compound, space group, case, theory, result
L12 TiIr3, "Pm-3m, #221", "(311) face, 5.8 Å slab", r²SCAN, mean distance to the closest neighbouring atom 2.605 angstrom; distance between the top and bottom atomic planes of the slab 4.364 angstrom; shortest interatomic distance 2.583 angstrom
NiGe4, "P4/nbm, #125", "(101) face, 3.8 Å slab", GGA-PBEsol, mean distance to the closest neighbouring atom 2.332 angstrom; distance between the top and bottom atomic planes of the slab 2.299 angstrom; shortest interatomic distance 2.319 angstrom
SnSSe, P63mc, "sheet, 4 layers", r²SCAN+D3(BJ), mean distance to the closest neighbouring atom 2.627 angstrom; separation of the outermost nuclei along the surface normal 21.41 angstrom; average interlayer spacing 6.125 angstrom
PdSnSe2, -, "(11-20) thin film, ca. 8 Å thick, in the ordered crystal's own setting, outermost Sn sites occupied by Ge", GGA-PBEsol, mean distance to the closest neighbouring atom 2.542 angstrom; separation of the outermost nuclei along the surface normal 5.507 angstrom; substituent–host NN distance in the slab 2.576 angstrom